DFT results

We ran rSCAN on beta-trisilicon tetranitride and found that its average electron effective mass is 0.49 m0. Experiment gives Si3N4 (amorphous) an electron mass of 0.5 m_e (film, approximate value).
We ran r2SCAN on magnesium scandium selenide spinel and found that its average electron effective mass is 0.48 m0.
We ran r2SCAN on ordered ZnSi<sub>0.25</sub>Ge<sub>0.75</sub>N<sub>2</sub> [P1, no. 1] (-2.4% strain applied along the [010] axis) and found that its average electron effective mass is 0.24 m0.
We ran PBE on Ag<sub>3</sub>AuCl<sub>4</sub> [P-43m, no. 215] and found that its average electron effective mass is 0.25 m0.
We ran PBE on β-disodium disulfide [P6<sub>3</sub>/mmc, no. 194] and found that its average electron effective mass is 0.48 m0.
We ran PBEsol on ordered AlAs<sub>0.5</sub>Sb<sub>0.5</sub> [P-4m2, no. 115] (-1% strain applied along the [100] axis) and found that its average electron effective mass is 0.13 m0.
We ran PBEsol on sinoite (disilicon dinitride oxide) (under biaxial strain of -4.5% in the (010) plane) and found that its average electron effective mass is 0.47 m0.
We ran PBE on ordered Rb<sub>0.2</sub>Cs<sub>0.8</sub>I<sub>0.6</sub>Br<sub>0.4</sub> [P4/mmm, no. 123] and found that its average electron effective mass is 0.31 m0.